Simulation summary

formula  symmetry  theory  average volume per atom [Å3/atom]
Ba₂GaNbO₆  Fm3̄m, No. 225  r2SCAN  13.1
MnScInF₆  P312, No. 149  r2SCAN+U  17.4